Calculated properties

crystal	system	method	remark	energy relative to the monoclinic phase [meV per formula unit]
Ga,P co-doped antipolar orthorhombic Pbca HfO2 with 9.38% Ga and 9.38% P on the cation sites	unstressed, disorder represented by a single Hf26Ga3P3O64 quasirandom cell	LDA	not checked against measurements	153.6
tetragonal (P42/nmc) Hf0.5Zr0.5O2 with La on 9.38% of the cation sites and P on 9.38% of the cation sites	stress-free, one quasi-random Hf13Zr13La3P3O64 cell	HSE06 on r2SCAN+rVV10 geometries	the same calculation in r2SCAN+rVV10 missed its lab check; the tetragonal cell is distorted, and is tetragonal only on average	-110.5